Simulation summary

TaNb3As2P2 [Pmm2] / r2SCAN meta-GGA / cell length a: 3.376 Å / cell parameter along the b axis: 3.409 Å / cell parameter along the c axis: 11.61 Å / mass per unit volume: 8.345 g/cc / mean nearest-neighbour distance: 2.558 Å / minimum first-shell distance around Ta: 2.524 Å